Simulation summary

r2SCAN on r2SCAN+rVV10 geometries gives a Hf atom (bonded to 4 Cl, and to Ni of the surface) of intact adsorbed HfCl4 on bare, unpassivated (110) NiAl (coverage = 1.08/nm2) a Bader charge of Hf (ground state) of 2.05 e, a Bader charge of Hf (with the core hole, counting its charge) of 1.71 e and an adsorbate's gain of Bader electrons with the core hole (which overstates the charge transfer) of 1.13.
r2SCAN predicts that an O self-interstitial (O_i) in monoclinic hafnium(IV) oxide (charge +2, atom: Hf with 8 O at 2.04 to 2.27 Å, 2.3 Å from the defect) has a Bader charge of Hf (ground state) of 2.62 e and a change in the Bader charge of Hf (from the perfect crystal) of -0.03 e.